Relaxed structures from a DFT study of an SnS-type monolayer of PbSnS2 (Sn and S above, Pb and S below)

They can include metastable forms, forms that only their symmetry keeps from distorting, and reference structures, such as a clean host or a free molecule. Many lattices were held, and may come from another functional.

A free-standing sheet (1 Pb, 2 S and 1 Sn atoms), relaxed in r2SCAN+rVV10 with the lattice free:
4
Lattice="4.2462 0 0 0 4.0956 0 0 0 17" pbc="T T F"
Pb 2.387 2.048 7.038
S 0.094 0 7.397
S 2.153 2.048 9.667
Sn 0.385 0 9.961

A free-standing sheet (1 Pb, 2 S and 1 Sn atoms), relaxed in r2SCAN+rVV10:
4
Lattice="4.2462 0 0 0 4.0956 0 0 0 17" pbc="T T F"
Pb 2.316 2.048 7.064
S 0.193 0 7.374
S 2.316 2.048 9.693
Sn 0.193 0 9.933

A free-standing sheet (1 Pb, 2 S and 1 Sn atoms), relaxed in r2SCAN+rVV10:
4
Lattice="4.2462 0 0 0 4.0956 0 0 0 17" pbc="T T F"
Pb 2.388 2.048 7.023
S 0.094 0 7.381
S 2.153 2.048 9.652
Sn 0.384 0 9.945

A free-standing sheet (1 Pb, 2 S and 1 Sn atoms), relaxed in r2SCAN+rVV10 with the lattice free:
4
Lattice="4.1341 0 0 0 4.1341 0 0 0 17" pbc="T T F"
Pb 2.255 2.067 7.042
S 0.188 0 7.391
S 2.255 2.067 9.678
Sn 0.188 0 9.955

A free-standing sheet (1 Pb, 2 S and 1 Sn atoms), relaxed in r2SCAN+rVV10 with the lattice free:
4
Lattice="4.1555 0.0195 0 0.0195 4.1555 0 0 0 17" pbc="T T F"
Pb 2.302 2.114 7.041
S 0.156 4.104 7.393
S 2.191 2.003 9.673
Sn 0.301 0.113 9.958

A free-standing sheet (1 Pb, 2 S and 1 Sn atoms), relaxed in r2SCAN+rVV10:
4
Lattice="4.2462 0 0 0 4.0956 0 0 0 17" pbc="T T F"
Pb 2.316 2.075 7.051
S 0.193 4.03 7.386
S 2.316 1.928 9.68
Sn 0.193 0.159 9.948

A free-standing sheet (1 Pb, 2 S and 1 Sn atoms), relaxed in r2SCAN+rVV10 while held at one point of the path of reversal:
4
Lattice="4.2462 0 0 0 4.0956 0 0 0 17" pbc="T T F"
Pb 2.308 2.048 7.06
S 0.162 0 7.376
S 2.24 2.048 9.691
Sn 0.307 0 9.939

A free-standing sheet (1 Pb, 2 S and 1 Sn atoms), relaxed in r2SCAN+rVV10 while held at one point of the path of reversal:
4
Lattice="4.2462 0 0 0 4.0956 0 0 0 17" pbc="T T F"
Pb 2.327 2.036 7.037
S 0.155 0.035 7.36
S 2.24 2.111 9.667
Sn 0.297 4.009 9.922

A free-standing sheet (1 Pb, 2 S and 1 Sn atoms), relaxed in r2SCAN+rVV10:
4
Lattice="4.2462 0 0 0 4.0956 0 0 0 17" pbc="T T F"
Pb 2.245 2.048 7.039
S 0.292 0 7.397
S 2.48 2.048 9.668
Sn 0.002 0 9.961

A free-standing sheet (1 Pb, 2 S and 1 Sn atoms), relaxed in r2SCAN with the lattice free:
4
Lattice="4.3131 0 0 0 4.1045 0 0 0 17" pbc="T T F"
Pb 2.462 2.052 7.032
S 0.075 0 7.375
S 2.155 2.052 9.656
Sn 0.405 0 9.937

A free-standing sheet (1 Pb, 2 S and 1 Sn atoms), relaxed in r2SCAN:
4
Lattice="4.3131 0 0 0 4.1045 0 0 0 17" pbc="T T F"
Pb 2.353 2.052 7.083
S 0.196 0 7.357
S 2.353 2.052 9.708
Sn 0.196 0 9.914

A free-standing sheet (1 Pb, 2 S and 1 Sn atoms), relaxed in r2SCAN:
4
Lattice="4.3131 0 0 0 4.1045 0 0 0 17" pbc="T T F"
Pb 2.461 2.052 7.032
S 0.075 0 7.375
S 2.155 2.052 9.656
Sn 0.406 0 9.938

A free-standing sheet (1 Pb, 2 S and 1 Sn atoms), relaxed in r2SCAN with the lattice free:
4
Lattice="4.1571 0 0 0 4.1571 0 0 0 17" pbc="T T F"
Pb 2.268 2.079 7.053
S 0.189 0 7.378
S 2.268 2.079 9.688
Sn 0.189 0 9.943

A free-standing sheet (1 Pb, 2 S and 1 Sn atoms), relaxed in r2SCAN with the lattice free:
4
Lattice="4.1846 0.0254 0 0.0254 4.1846 0 0 0 17" pbc="T T F"
Pb 2.335 2.146 7.051
S 0.156 4.126 7.383
S 2.195 2.006 9.681
Sn 0.311 0.122 9.947

A free-standing sheet (1 Pb, 2 S and 1 Sn atoms), relaxed in r2SCAN:
4
Lattice="4.3131 0 0 0 4.1045 0 0 0 17" pbc="T T F"
Pb 2.353 2.095 7.066
S 0.196 4.031 7.373
S 2.353 1.911 9.691
Sn 0.196 0.172 9.932

A free-standing sheet (1 Pb, 2 S and 1 Sn atoms), relaxed in r2SCAN while held at one point of the path of reversal:
4
Lattice="4.3131 0 0 0 4.1045 0 0 0 17" pbc="T T F"
Pb 2.269 2.052 7.073
S 0.191 0 7.362
S 2.29 2.052 9.703
Sn 0.347 0 9.924

A free-standing sheet (1 Pb, 2 S and 1 Sn atoms), relaxed in r2SCAN while held at one point of the path of reversal:
4
Lattice="4.3131 0 0 0 4.1045 0 0 0 17" pbc="T T F"
Pb 2.361 2.021 7.051
S 0.164 0.056 7.348
S 2.29 2.16 9.677
Sn 0.283 3.972 9.908

A free-standing sheet (1 Pb, 2 S and 1 Sn atoms), relaxed in r2SCAN:
4
Lattice="4.3131 0 0 0 4.1045 0 0 0 17" pbc="T T F"
Pb 2.243 2.052 7.047
S 0.317 0 7.39
S 2.55 2.052 9.672
Sn 4.3 0 9.953

A free-standing sheet (1 Pb, 2 S and 1 Sn atoms), relaxed in PBEsol with the lattice free:
4
Lattice="4.1421 0 0 0 4.108 0 0 0 17" pbc="T T F"
Pb 2.275 2.054 7.075
S 0.147 0 7.318
S 2.181 2.054 9.717
Sn 0.293 0 9.89

A free-standing sheet (1 Pb, 2 S and 1 Sn atoms), relaxed in PBEsol:
4
Lattice="4.1421 0 0 0 4.108 0 0 0 17" pbc="T T F"
Pb 2.259 2.054 7.099
S 0.188 0 7.33
S 2.259 2.054 9.739
Sn 0.188 0 9.901

A free-standing sheet (1 Pb, 2 S and 1 Sn atoms), relaxed in PBEsol:
4
Lattice="4.1421 0 0 0 4.108 0 0 0 17" pbc="T T F"
Pb 2.275 2.054 7.075
S 0.146 0 7.318
S 2.18 2.054 9.716
Sn 0.294 0 9.891

A free-standing sheet (1 Pb, 2 S and 1 Sn atoms), relaxed in PBEsol with the lattice free:
4
Lattice="4.1162 0 0 0 4.1162 0 0 0 17" pbc="T T F"
Pb 2.245 2.058 7.094
S 0.187 0 7.333
S 2.245 2.058 9.736
Sn 0.187 0 9.905

A free-standing sheet (1 Pb, 2 S and 1 Sn atoms), relaxed in PBEsol with the lattice free:
4
Lattice="4.1221 0.0061 0 0.0061 4.1221 0 0 0 17" pbc="T T F"
Pb 2.26 2.073 7.093
S 0.168 4.097 7.335
S 2.204 2.017 9.734
Sn 0.251 0.064 9.907

A free-standing sheet (1 Pb, 2 S and 1 Sn atoms), relaxed in PBEsol:
4
Lattice="4.1421 0 0 0 4.108 0 0 0 17" pbc="T T F"
Pb 2.259 2.065 7.094
S 0.188 4.073 7.333
S 2.259 1.987 9.736
Sn 0.188 0.091 9.905

A free-standing sheet (1 Pb, 2 S and 1 Sn atoms), relaxed in PBEsol while held at one point of the path of reversal:
4
Lattice="4.1421 0 0 0 4.108 0 0 0 17" pbc="T T F"
Pb 2.281 2.053 7.065
S 0.128 0.001 7.321
S 2.159 2.055 9.705
Sn 0.327 4.107 9.894

A free-standing sheet (1 Pb, 2 S and 1 Sn atoms), relaxed in PBEsol:
4
Lattice="4.1421 0 0 0 4.108 0 0 0 17" pbc="T T F"
Pb 2.244 2.054 7.093
S 0.23 0 7.335
S 2.338 2.054 9.734
Sn 0.083 0 9.907

A free-standing sheet (1 Pb, 2 S and 1 Sn atoms), relaxed in PBEsol while held at one point of the path of reversal:
4
Lattice="4.1421 0 0 0 4.108 0 0 0 17" pbc="T T F"
Pb 2.259 2.065 7.073
S 0.188 4.073 7.314
S 2.259 1.987 9.713
Sn 0.188 0.091 9.886

A free-standing sheet (1 Pb, 2 S and 1 Sn atoms), relaxed in PBEsol while held at one point of the path of reversal:
4
Lattice="4.1421 0 0 0 4.108 0 0 0 17" pbc="T T F"
Pb 2.261 2.046 7.073
S 0.189 0.035 7.314
S 2.258 2.12 9.713
Sn 0.188 4.015 9.886

A free-standing sheet (1 Pb, 2 S and 1 Sn atoms), relaxed in LDA with the lattice free:
4
Lattice="4.0902 0 0 0 4.0672 0 0 0 17" pbc="T T F"
Pb 2.242 2.034 7.063
S 0.149 0 7.344
S 2.169 2.034 9.692
Sn 0.274 0 9.901

A free-standing sheet (1 Pb, 2 S and 1 Sn atoms), relaxed in LDA:
4
Lattice="4.0902 0 0 0 4.0672 0 0 0 17" pbc="T T F"
Pb 2.231 2.034 7.086
S 0.186 0 7.358
S 2.231 2.034 9.714
Sn 0.186 0 9.913

A free-standing sheet (1 Pb, 2 S and 1 Sn atoms), relaxed in LDA:
4
Lattice="4.0902 0 0 0 4.0672 0 0 0 17" pbc="T T F"
Pb 2.241 2.034 7.063
S 0.149 0 7.344
S 2.17 2.034 9.692
Sn 0.273 0 9.901

A free-standing sheet (1 Pb, 2 S and 1 Sn atoms), relaxed in LDA with the lattice free:
4
Lattice="4.0732 0 0 0 4.0732 0 0 0 17" pbc="T T F"
Pb 2.222 2.037 7.083
S 0.185 0 7.361
S 2.222 2.037 9.711
Sn 0.185 0 9.917

A free-standing sheet (1 Pb, 2 S and 1 Sn atoms), relaxed in LDA with the lattice free:
4
Lattice="4.0772 0.0041 0 0.0041 4.0772 0 0 0 17" pbc="T T F"
Pb 2.232 2.047 7.082
S 0.167 4.055 7.362
S 2.188 2.003 9.711
Sn 0.239 0.054 9.918

A free-standing sheet (1 Pb, 2 S and 1 Sn atoms), relaxed in LDA:
4
Lattice="4.0902 0 0 0 4.0672 0 0 0 17" pbc="T T F"
Pb 2.231 2.041 7.083
S 0.186 4.037 7.361
S 2.231 1.981 9.711
Sn 0.186 0.075 9.917

A free-standing sheet (1 Pb, 2 S and 1 Sn atoms), relaxed in LDA while held at one point of the path of reversal:
4
Lattice="4.0902 0 0 0 4.0672 0 0 0 17" pbc="T T F"
Pb 2.247 2.034 7.072
S 0.122 0 7.372
S 2.139 2.034 9.7
Sn 0.326 0 9.929

A free-standing sheet (1 Pb, 2 S and 1 Sn atoms), relaxed in LDA while held at one point of the path of reversal:
4
Lattice="4.0902 0 0 0 4.0672 0 0 0 17" pbc="T T F"
Pb 2.231 2.041 7.061
S 0.186 4.037 7.342
S 2.231 1.981 9.689
Sn 0.186 0.075 9.898

A free-standing sheet (4 Pb, 8 S and 4 Sn atoms), loosely relaxed in r2SCAN+rVV10:
16
Lattice="8.4923 0 0 0 8.1913 0 0 0 17" pbc="T T F"
Pb 2.217 2.128 7.057
Pb 6.426 2.127 7.057
Pb 2.18 6.223 7.057
Pb 6.464 6.223 7.057
S 4.323 0.176 7.379
S 4.32 4.081 7.379
S 0.076 4.272 7.379
S 0.074 8.177 7.379
S 1.993 2.127 9.689
S 6.65 2.13 9.689
S 2.403 6.225 9.689
S 6.24 6.223 9.689
Sn 0.076 0.209 9.944
Sn 0.075 4.046 9.945
Sn 4.322 4.304 9.944
Sn 4.322 8.141 9.945

A free-standing sheet (4 Pb, 8 S and 4 Sn atoms), loosely relaxed in r2SCAN+rVV10:
16
Lattice="8.4923 0 0 0 8.1913 0 0 0 17" pbc="T T F"
Pb 2.324 2.081 7.04
Pb 6.583 2.105 7.038
Pb 2.337 6.201 7.038
Pb 6.57 6.176 7.04
S 0.373 0.058 7.395
S 0.218 4.002 7.38
S 4.619 4.154 7.395
S 4.464 8.097 7.38
S 6.553 1.882 9.666
S 2.604 2.109 9.671
S 2.307 5.978 9.666
S 6.85 6.204 9.671
Sn 4.461 0.178 9.945
Sn 0.215 4.274 9.945
Sn 0.048 0.068 9.96
Sn 4.294 4.164 9.96
